Computed values

| Formula | Space group | Method | E_form [eV atom⁻¹] |
|---|---|---|---|
| CaGaPt2Ti | #119 | HSE06 hybrid DFT | -0.93 |
| Zr3TiV2C6 | P3m1 | PET-OMAD-S (machine-learned potential) | -0.73 |